| Crystal | Space group | System | Theory | Remark | Result |
|---|---|---|---|---|---|
| wurtzite GaN | P63mc | Li on Ga's site next to Si on Ga's site, in its lowest form at each charge | hybrid DFT (HSE06) | not checked against measurements | change in formation energy at a hydrostatic volume change of -1.5% (charge -1, Fermi level at the valence band top) -91 meV; change in formation energy at a hydrostatic volume change of +1.5% (charge -1, Fermi level at the valence band top) 79 meV; change in formation energy at -2% biaxial strain in the (001) plane (charge -1, Fermi level at the valence band top) -280 meV; change in formation energy at +2% biaxial strain in the (001) plane (charge -1, Fermi level at the valence band top) 51 meV; change in formation energy at -1% strain under uniaxial stress along [100] in the most favourable orientation (charge -1, Fermi level at the valence band top) -80 meV; change in formation energy at +1% strain under uniaxial stress along [100] in the most favourable orientation (charge -1, Fermi level at the valence band top) 0 meV |
| amorphous In-Ga-O with In:Ga = 1:5 | - | Ga atom (bonded to 4 O; 3.33 Å from the defect) at an O vacancy holding one H (charge -1; as H on metal; the missing O was bonded to 4 Ga; nearest metals Ga at 1.4 Å, Ga at 1.8 Å, Ga at 2.3 Å, Ga at 2.5 Å and Ga at 3.3 Å) | DFT (r2SCAN) | such values missed their lab check; a learned potential made the glass; it may ionize in a larger cell; metals trap two of the electrons, and in HSE06 such forms are almost never as stable as charge +1 | quadrupole coupling C_Q of ⁷¹Ga 25.4 MHz; field-gradient asymmetry η 0.76 |
| 3C-SiC (F-43m) with Pb on 1.56% of the C sites (7.6×10²⁰ cm⁻³) | - | periodic array of neutral dopants, at the undoped r2SCAN lattice, no spin-orbit coupling | LAK on r²SCAN geometries | not checked against measurements | band velocity relative to the undoped band's (corrected for the array's band folding, conduction band, at the level that one electron per dopant would reach) 1.02; spectral weight kept by the unfolded band (conduction band, at the level that one electron per dopant would reach) 82 %; share of the band on Pb (conduction band, at the level that one electron per dopant would reach) 3.7 %; share of the band on the replaced atom before doping (conduction band, at the level that one electron per dopant would reach) 0.4 % |
| Al diffusion along the (101̄2)[12̄10] symmetric tilt grain boundary in hcp Ru | - | - | DFT (PBEsol) | the same calculation in r2SCAN missed its lab check; may depend on the cell's width | activation energy in the easiest direction minus the bulk's -1.26 eV; activation energy in the easiest direction minus the bulk's, plus the segregation energy -1.87 eV |